We ran rev-vdW-DF2//r2SCAN+rVV10 on the reaction O-Ni(C5H5)* + H2 → O-NiH* + CpH (co-reactant's ligand exchange; following O-H* + NiCp2 → O-Ni(C5H5)* + CpH; the grafted Ni is bonded to one O of the surface) on SiO₂(101) surface (α-cristobalite) bearing 4.9 OH/nm² as single silanols (1.63 nm² slab cell) (remark: r2SCAN+rVV10 missed its lab check on barriers; a spin crossing wasn't calculated) and found that its surface reaction barrier from the adsorbed reactant, E_act is 0.55 eV, its E_TS relative to separated reactants is 0.47 eV, its barrier for the back reaction of the adsorbed products is 0.79 eV and its energetic span of the reaction path, desorption included (largest rise from any state to a later one) is 2.28 eV.
When the reaction Cl* + H* → HCl(g) (recombinative desorption) at the two atoms of one dimer (Ga-Cl and As-H) on otherwise clean GaAs(001)-c(4×4)α (the dimer is the middle one of its block, 1.28 nm² cell) is calculated with RPBE//r2SCAN+rVV10 (remark: r2SCAN+rVV10 missed its lab check on barriers), the E_act is 1.03 eV, the barrier for the back reaction of the adsorbed products is 0.38 eV and the energetic span of the reaction path, desorption included (largest rise from any state to a later one) is 1.03 eV.
We ran HSE06-D3(BJ)//r2SCAN+rVV10 with a ωB97M-V cluster correction on the etch step (*N)2SiF2 + HF(g) + H2O(g) → (*N)SiF3 + *NH + H2O(g) (HF breaking the Si-N back bond, with H2O as the proton's relay; once the site has reacted with 1 HF) on amorphous Si3N4 with 4.3 NH2 and 4.3 NH per nm² (at the Si that starts bonded to F at 1.59, F at 1.61, N at 1.73 and N at 1.75 Å, whose 1.73 Å bond breaks, 1.16 nm² cell) (remark: r2SCAN+rVV10 missed its lab check on barriers; a proton is already shared or passed in the adsorbed state; its edge-sharing tetrahedra may be unusually reactive; one patch of a glass that a learned potential made; one site of one small amorphous model; the surface is metastable, as it has a lower form) and found that its E(TS) − E(adsorbed reactants) is 1.47 eV.
We ran r2SCAN+rVV10 on the etch step (*Si)(*SiH)2SiH + NF2(g) → (*Si)(*SiH)2Si• + NHF2(g) (NF2• taking H) on Si(110), with one H on each top Si atom (1.25 nm² cell) (remark: this method missed its lab check on barriers; semilocal DFT tends to lower or remove radicals' barriers) and found that its E(TS) − E(adsorbed reactants) is 0.40 eV, its TS energy relative to isolated reactants is 0.27 eV, its transition-state energy relative to the adsorbed products is 0.28 eV and its overall reaction barrier, taken as the greatest climb from any state to a later one on the energy profile including desorption is 0.40 eV.
When the ligand transfer F* + Ga(NMe2)3 → NMe2* + GaF(NMe2)2, which hands NMe2 to a top Li atom (originally bonded to 5 F) on LiF (100) surface (lateral cell area of 1.18 nm²) is calculated with ωB97M-V//r2SCAN+rVV10 (remark: r2SCAN+rVV10 missed its lab check on barriers; a lower path may exist; no saddle was found; the product has a lower form), the forward activation barrier starting from the adsorbed reactant is 4.26 eV.
When the reaction InCl3(g) → InCl2* + Cl* (dissociative adsorption; the two halves go to neighbouring atoms of two dimers in one row) at whichever two nearby dimer atoms give the lowest path (bare Ge and bare Ge) on clean Ge(001)-2x1 (2.56 nm² slab cell) is calculated with HSE06-D3(BJ)//r2SCAN+rVV10 (remark: r2SCAN+rVV10 missed its lab check on barriers; a lower path may exist; a state with two lone dangling bonds may have a lower, spin-polarized form; the saddle may be that of another motion), the surface reaction barrier from the adsorbed reactant, E_act is 0.47 eV and the E_TS relative to separated reactants is -2.36 eV.
We ran RPBE//r2SCAN+rVV10 on the reaction O-H* + O-SiH2(NEt2)* → (O)2SiH2* + HNEt2 (later ligand exchange; following O-H* + SiH2(NEt2)2 → O-SiH2(NEt2)* + HNEt2; the grafted Si is bonded to one O of the surface) on hydroxylated m-HfO₂(001) (7.6 bridging OH nm⁻²) (periodic cell with a 1.06 nm² cross section) (remark: r2SCAN+rVV10 missed its lab check on barriers) and found that its barrier height ΔE‡ is 0.71 eV and its transition-state energy relative to the adsorbed products is 1.50 eV.
We ran rev-vdW-DF2//r2SCAN+rVV10 on the etch step (*NH)2(*O)SiF + HF(g) → (*NH)2SiF2 + *OH (HF breaking the Si-O back bond, with a neighbouring group of the surface as the proton's relay) on a-Si₂N₂O (1.7 NH₂ nm⁻², 3.4 OH nm⁻², 3.4 NH nm⁻²) (Si–F = 1.59 Å, Si–O = 1.64 Å and Si–N = 1.69/1.71 Å at the reacting Si before scission of its 1.64 Å bond, 1.18 nm² supercell) (remark: r2SCAN+rVV10 missed its lab check on barriers; its edge-sharing tetrahedra may be unusually reactive; one patch of a glass that a learned potential made; one site of one small amorphous model; the surface is metastable, as it has a lower form) and found that its E(TS) − E(adsorbed reactants) is 1.59 eV, its TS energy relative to isolated reactants is 0.67 eV, its reverse barrier is 1.30 eV and its effective barrier (largest energy rise from an earlier to a later state along the pathway) is 1.59 eV.